Calculated properties

rigid-ion Morse (force field) predicts that ordered Mg₀.₃₇₅Zn₀.₆₂₅O [Pm, No. 6] (+2% uniaxial strain along [001]) has a total energy per atom referenced to zero strain of 1.563 meV/atom and a uniaxial tensile stress (negative in compression) of 2.155 GPa.
PBEsol gives Co₄Fe [I4/mmm, No. 139] (-1% uniaxial strain along [100]) a DOS near EF (about ±0.2 eV) of 0.962 states/eV per atom, a spin polarisation of the electronic states near the Fermi level of -58.17 %, a maximum site-projected spin moment of 2.416 μB, a total energy per atom referenced to zero strain of 1.087 meV/atom and a uniaxial tensile stress (negative in compression) of -3.321 GPa.